Task: estimate the CCSD(T)//PBE0-D3(BJ) result for the gas-phase reaction Co(MeCp)(chd) + H2 → CoH(chd) + MeCpH (chd: 1,3-cyclohexadiene) (remark: not checked against measurements; a large T1 diagnostic).
Answer: ΔrH(298 K) 275.8 kJ mol⁻¹

Q: What does r²SCAN+rVV10 give for tetrakis(ethylmethylamido)hafnium adsorbed on β-Si3N4(0001) with surface group densities of 6.0 nm⁻² (OH) and 6.0 nm⁻² (NH) (1.50 nm² cell) (remark: not checked against measurements; the slab has a lower form)?
A: The energy of molecular adsorption, with negative values meaning bound is -1.12 eV.

Q: What does r²SCAN+rVV10 give for polar orthorhombic ZrO2 (space group 29) with cation-site Dy at 6.25% and compensating O vacancies on 1.56% of the O sublattice (stress-free, one quasi-random Zr30Dy2O63 cell)?
A: The mean Dy charge state from Bader partitioning, positive for electron loss is 2.19 e, the mean Zr charge state from Bader partitioning, positive for electron loss is 2.69 e and the mean O charge state from Bader partitioning, positive for electron loss is -1.35 e.

Q: What does r2SCAN meta-GGA give for O on the S site (O(S)) in 2H-MoS2 (2H polytype, at the measured lattice, charge 0)?
A: The ⟨q_Bader⟩ over 5 S atoms at 4.1 Å from the defect centre is -0.63 e.

Q: What does LC-ωPBE-D3(BJ)/SMD//B3LYP-D4 give for the aqueous cleavage of the Ge-H bond of Ge(SiH3)F2-H (a cluster model of SiGe) by water (3 further explicit waters, in pure water, an alternative to the lowest path found, direct path with no adduct) (remark: this method missed its lab check; ωB97M-V's barriers for Ge and SiGe are far above those from measured etch rates)?
A: The maximum Gibbs energy rise from the reactants or any minimum to a later transition state at 25 °C is 124.2 kJ mol⁻¹.

Task: estimate the RPBE//rev-vdW-DF2 result for the elementary step CH3CH2CH2* + * → CH3CHCH2* + H* on W(110) (remark: not checked against measurements).
Answer: ΔEr (each adsorbed species calculated separately) -0.50 eV

Q: What does HSE06 on r²SCAN geometries give for a Ga atom (bonded to 4 O at 1.82 to 1.86 Å) in amorphous multicomponent oxide with In, Ga and Zn cations in a mole ratio of 1:1:2 (defect-free, quenched sample 5) (remark: such values missed their lab check; a learned potential made the glass)?
A: The ⁷¹Ga QCC (C_Q) is 10.6 MHz.

Q: What does harmonic transition-state theory on rev-vdW-DF2 give for the elementary step MoH(CO)2* + * → Mo(CO)2* + H* on Mo(110) (remark: this method missed its lab check on barriers)?
A: The log10 kf(200 °C) in s⁻¹ is 10.9, the log10 kf(300 °C) in s⁻¹ is 11.3, the log10 kf(400 °C) in s⁻¹ is 11.6 and the log10 kb (s⁻¹ per site, unit coverages) at 300 °C is 11.7.

Task: estimate the r²SCAN+rVV10 result for one He atom in amorphous-phase InGaZnO4 (at one cell's bottleneck, in a ring of 3 Ga, 1 Zn and 4 O atoms, centred 1.67 Å from the nearest atom of the undisturbed glass, closest contact He to O 2.05 Å, at the transition state) (remark: a learned potential made the glass).
Answer: highest harmonic vibrational wavenumber of the guest in the rigid glass 790 1/cm and 2nd highest harmonic frequency of the guest (host atoms fixed) 460 1/cm

Task: estimate the r²SCAN-D4//PBE0-D3(BJ) result for the gas-phase reaction Mo(NH2)5 → Mo(NH2)4 + NH2 (remark: not checked against measurements).
Answer: bond dissociation enthalpy, ΔH_298 279.9 kJ mol⁻¹

Q: What does r²SCAN+rVV10 give for DMAC on Ge(111) with every top-layer Ge atom capped by one H (coverage 0.80 per nm², intact) (remark: not checked against measurements; counts from the monomer, though the vapour can be largely dimers)?
A: The energy of adsorption, negative when adsorption is favorable is -0.50 eV.

Task: estimate the r²SCAN with semicore states result for an O atom (bonded to 3 In and 1 Ga at 2.04 to 2.26 Å) in amorphous In-Ga oxide (In:Ga = 2:1) (defect-free, quenched sample 2) (remark: such values missed their lab check; a learned potential made the glass).
Answer: ¹⁷O NMR quadrupolar coupling parameter C_Q -1.64 MHz

Task: estimate the optB88-vdW//rev-vdW-DF2 result for CH2C(C)N on the Al-terminated (110) surface of Al3Ta (remark: the same calculation in rev-vdW-DF2 missed its lab check).
Answer: formation energy relative to CH4(g), NH3(g) and H2(g) 3.59 eV

Task: estimate the transition-state theory on r²SCAN+rVV10 result for the reaction O-MoCl2(OH)2* + H2O → O-MoCl(OH)3* + HCl (co-reactant's ligand exchange; following O-H* + MoCl5 → O-MoCl4* + HCl and then O-MoCl4* + H2O → O-MoCl3(OH)* + HCl and then O-MoCl3(OH)* + H2O → O-MoCl2(OH)2* + HCl; the grafted Mo is bonded to one O of the surface) on α-cristobalite SiO2(101) surface with a single-silanol density of 4.9 nm⁻² (1.63 nm² cell) (remark: this method missed its lab check on barriers; a lower path may exist; other bonds change too; the products lie above the transition state).
Answer: log10 of the rate coefficient in s⁻¹ for crossing the barrier out of the adsorbed state at 300 °C 6.5 and log10 of the rate coefficient in s⁻¹ for crossing the barrier out of the adsorbed state at 400 °C 7.4

Task: estimate the harmonic transition-state theory on r²SCAN+rVV10//rev-vdW-DF2 result for surface decomposition of Al(C2H5)Cl* to Al(C2H5)* + Cl* on the Al termination of θ-CuAl2(001) (remark: the same calculation in rev-vdW-DF2 missed its lab check on barriers).
Answer: log10 kf(200 °C) in s⁻¹ 7.3, log10 kf(300 °C) in s⁻¹ 8.3, log10 kf(400 °C) in s⁻¹ 9.0 and log10 kb (s⁻¹ per site, unit coverages) at 300 °C 9.3

Task: estimate the ωB97M-V//ωB97X-D3(BJ) result for gaseous TiCl2(NH3) (name: amminedichlorotitanium) (remark: a ground state's spin is unsure; spin-contaminated).
Answer: Ti 4s weight in the excess-electron MO of the relaxed anion 24 %, H 1s weight in the excess-electron MO of the relaxed anion 11 %, Ti 3d weight in the excess-electron MO of the relaxed anion 8 %, N 2s weight in the excess-electron MO of the relaxed anion 6 %, share of the attached electron's orbital in the relaxed anion not accounted for by the isolated atoms' occupied shells 48 % and RMS radius of the excess-electron orbital in the relaxed anion 3.6 Å

Task: estimate the r²SCAN + T-matrix and Boltzmann transport result for Ta on the B site (Ta(B)) in BN (space group No. 216) (charge +2, no free-carrier scattering, 1e20 defects/cm³) (remark: this method missed its lab check on dopants that give free carriers; the defect's scattering is probably a little low).
Answer: κL at 200 K 256 W m-1 K-1, κL at 400 K 238 W m-1 K-1 and κL at 600 K 217 W m-1 K-1

Task: estimate the ωB97M-V//r²SCAN+rVV10 result for 1,3-dimethylimidazol-2-ylidene adsorbed on amorphous HfO2 with 6.7 OH/nm² (1.19 nm² cell) (remark: not checked against measurements; one patch of a glass that a learned potential made).
Answer: energy of molecular adsorption, with negative values meaning bound -1.78 eV

Task: estimate the harmonic transition-state theory on rev-vdW-DF2 result for the elementary step Mo(NH)(CO)* → Mo(CO)* + NH* on the Mo/N termination of β-Mo2N(001) (remark: this method missed its lab check on barriers).
Answer: log10 kf(200 °C) in s⁻¹ 4.2, log10 kf(300 °C) in s⁻¹ 5.8, log10 kf(400 °C) in s⁻¹ 7.0 and log10 kb (s⁻¹ per site, unit coverages) at 300 °C 9.2

Task: estimate the DFT (PBEsol) result for perovskite-phase BaTiO3 with Ca occupying 5 of the Ba sites in 8 formula units (one quasi-random cell, stress-free, space group Pmm2, pseudocubic axes a ≤ b ≤ c) (remark: the same calculation in r2SCAN+rVV10 missed its lab check; the perovskite cell's tilts and polarity may come from its cation order; the cell is polar, so this may be a frozen ferroelectric's response).
Answer: soft-mode wavenumber along a 71 1/cm, soft-mode frequency along the b axis 64 1/cm, soft-mode frequency along the c axis 168 1/cm, a-axis soft-mode contribution normalized to the a-axis ionic dielectric constant 0.58, relative weight of the soft mode in the phonon part of the permittivity (E ∥ b) 0.48 and soft-mode share of the c-axis lattice permittivity 0.28

Task: estimate the CCSD(T) with measured sublimation enthalpies result for the reaction Ru(acac)2(CO)2(g) + 8 O2(g) → Ru(s) + 10 CO2(g) + 2 CO(g) + 7 H2(g) (acac: acetylacetonate).
Answer: 298 K reaction enthalpy -31.90 eV

Task: estimate the r2SCAN meta-GGA result for Pt_Si at the 30° Shockley partial in Si (space group No. 227) (Burgers vector 1/6⟨112⟩, line along ⟨110⟩, glide plane (111), core structure: glide set, with its core atoms paired along the line, one defect per 15.4 Å of line) (remark: this method missed its lab check).
Answer: Eb to the dislocation (q = 0, Eb > 0 attractive) 1.05 eV and Eb to the dislocation (q = -1, Eb > 0 attractive) 1.22 eV

Q: What does DFT (PBEsol) give for C at the Rh(111)/β-Si3N4(0001) coincidence interface (one solute atom per 1.56 nm², matched at 25:3 surface cells, rotated by 30°, Si3N4 strained by 2% and 2%) (remark: not checked against measurements; an idealized interface, with no sites tried inside the Si3N4)?
A: The E_seg at the most stable segregation site, relative to an interstitial site in bulk Rh (negative if bound) is -0.85 eV.

Task: estimate the optB88-vdW//rev-vdW-DF2 result for β-TiCl3 (remark: has imaginary modes; open d shells are described poorly without a U; on a k-mesh that can miss the band edges).
Answer: calculated E_gap 0.0 eV

Q: What does ωB97M-V/SMD//B3LYP-D4 with no outer waters give for aqueous-phase [Au(CH4N2S)(H2O)]+ (linear, singlet, ligand bound by 1 S; ligand, in any protonation state: thiourea)?
A: The E_HOMO is -9.312 eV, the orbital energy of the possibly diffuse LUMO is 0.464 eV, the implicit solvation energy is -272.6 kJ mol⁻¹ and the dipole moment about the center of mass is 5.64 D.

Q: What does r²SCAN+rVV10//rev-vdW-DF2 give for the elementary step CF2C(O)O* + * → CFC(O)O* + F* on Rh(211) (remark: not checked against measurements; the slab's lower magnetic state isn't used)?
A: The ΔEr (each adsorbed species calculated separately) is -0.75 eV.

Q: What does DFT (PBEsol) give for polar orthorhombic (Pca21) HfO2 with Sc on 6.25% of the cation sites and compensating vacancies on 1.56% of the O sites ((111) film at -1% biaxial strain, one quasi-random Hf30Sc2O63 cell, single domain, axis 1 the long one and 3 along the polarization as counted from fluorite) (remark: not checked against measurements)?
A: The elastic tensor component C11 is 402 GPa, the elastic tensor component C22 is 393 GPa, the elastic tensor component C33 is 393 GPa, the elastic tensor component C23 is 136 GPa, the elastic tensor component C13 is 130 GPa and the elastic tensor component C12 is 165 GPa.

Q: What does LAK on r²SCAN geometries give for an O atom (bonded to 2 In and 2 Zn; to 2 In and 1 Zn without the defect; 3.69 Å from the defect) at an O vacancy (charge 0; the missing O was bonded to 4 In; nearest metals In at 1.7 Å, In at 1.8 Å, In at 2.5 Å, Zn at 2.9 Å and In at 2.9 Å) in amorphous In-Zn oxide (In:Zn = 1:2) (remark: such values missed their lab check; a learned potential made the glass; includes a lasting rearrangement of the glass)?
A: The ¹⁷O NMR quadrupolar coupling parameter C_Q is 3.89 MHz.

Task: estimate the r²SCAN+rVV10//rev-vdW-DF2 result for CHOH(a) → HCO(a) + H(a) on the Si-terminated (111) face of TiSi2, Strukturbericht C54 (remark: the same calculation in rev-vdW-DF2 missed its lab check).
Answer: activation barrier relative to the adsorbed reactant 0.62 eV

Task: estimate the LC-ωPBE-D3(BJ)/SMD//B3LYP-D4 with no outer waters result for the aqueous conversion of [Sn(HO2)2(OH)2(H2O)2] (octahedral, singlet, ligand bound by 2 O, protonated at O ×2) to [Sn(HO2)2(OH)2(H2O)] (trigonal bipyramidal, singlet, ligand bound by 2 O, protonated at O ×2) (balanced by liquid water; ligand, in any protonation state: peroxide) (remark: not checked against measurements).
Answer: standard free energy change ΔG° at 25 °C 13.2 kJ mol⁻¹

Task: estimate the r²SCAN-D4//ωB97X-D3(BJ) result for the gas-phase dissociative ionization e⁻ + YCl2(NEtMe) → YCl(NEtMe)⁺ (rearranged) + Cl + 2 e⁻ (remark: not checked against measurements).
Answer: thermodynamic energy threshold E_thr at 0 K 10.88 eV

Q: What does PBEsol ΔSCF on HSE06 geometries give for an O atom (bonded to 3 Al at 1.72 to 1.93 Å; 3.0 Å from the defect's centre; 5.4 Å into the amorphous Al2O3 from the interface at the Ga face (0001) of Al0.25Ga0.75N) at an O vacancy (charge +2; 4.8 Å into the amorphous Al2O3 from the interface at the Ga face (0001) of Al0.25Ga0.75N) in a stack of Al2O3 on Al0.25Ga0.75N(0001) (remark: atoms' shifts narrowly missed their lab check; one small model of the interface; the glass has partly ordered; includes a wider rearrangement of the stack)?
A: The O 1s CLS vs. the same atom with the defect absent is 1.24 eV, the initial-state contribution to the O 1s core-level shift relative to the same atom without the defect is 1.17 eV and the core-hole screening contribution to the O 1s shift with respect to the same atom in the absence of the defect is 0.07 eV.